Computed values

With r²SCAN+U+rVV10, we obtain for Fe(OH)Br (C2/m) a volume of 14.7 Å³ per atom.
Calculations on IrSeI (C2/m) with r²SCAN+D4 yield a formation energy of -0.24 eV per atom.
Calculations on MnSb2Te4 (R-3m) with PBE yield a formation energy of -0.11 eV per atom.
Calculations on YBiSe3 (Pnma) with PBE yield a magnetic moment of 0.00 μB per atom.
With r²SCAN+U, we obtain for PrMn2Sb3O12 (P3) (remark: 4f moments left out; the magnetic order is undecided) a magnetic moment of 0.44 μB per atom.
Calculations on CaAuIn2 (Cmcm) with r2SCAN yield a formation energy of -0.64 eV per atom.
With r²SCAN+U, we obtain for Sr3Bi2Co2O9 (C2) a volume of 14.9 Å³ per atom.
Calculations on Hf4Pt5Sn6 (I-4) with PBE yield a calculated band gap of 0.00 eV.
Calculations on Ca4BiBr5 (C2/m) (gap: HSE06, wavelength: 589, thickness: 500) with r²SCAN+rVV10 yield a calculated Kane energy of the transition across the least direct gap of 1.20 eV.
Calculations on FeCoRh2 (Fm-3m) with r2SCAN yield a volume of 13.2 Å³ per atom.
Calculations on laurionite-type Ba(OH)Cl with r²SCAN+rVV10 yield a volume of 17.7 Å³ per atom.
With PBE, we obtain for MnPdF6 (R-3) a volume of 13.4 Å³ per atom.
Calculations on CoPtO4 (Fdd2) with r2SCAN yield a volume of 9.7 Å³ per atom.
Calculations on Cs2PdF4 (I4/mmm) with r2SCAN yield a magnetic moment of 0.00 μB per atom.
With HSE06, we obtain for KFeS2 (C2/c) a calculated band gap of 2.54 eV. As measured, it has a band gap of 0.35 eV.
With PBE, we obtain for Ca2GdMg2 (I4/mmm) a volume of 32.2 Å³ per atom.
Calculations on CsBiSe2 (C2/c) (gap: HSE06) with the Bethe-Salpeter equation (on r²SCAN's bands, from HSE06's gap) yield a photon energy of the first bright exciton (counted from HSE06's gap) of 2.07 eV.
With PBE, we obtain for W9P (Pmm2) a volume of 15.8 Å³ per atom.
With HSE06, we obtain for TlAgSe (Pnma) a calculated band gap of 1.00 eV.
With r2SCAN, we obtain for V3S4 (P63/m) a largest atomic moment of 1.71 μB, a magnetisation of 0.00 T, a size of the spin polarisation at Fermi level of 0.0 % and a lead of parallel spins over the best other order of -119 meV per magnetic atom.
Calculations on NaCd2F5 (C2/c) with r2SCAN yield a bulk modulus of 68 GPa.
With r²SCAN+rVV10, we obtain for AuTe2Cl (Cmcm) a formation energy of -0.30 eV per atom.
With r2SCAN, we obtain for CaLu2Au3 (P-3m1) a magnetic moment of 0.00 μB per atom.
Calculations on PtXeF8 (P-1) with r2SCAN yield a magnetic moment of 0.00 μB per atom.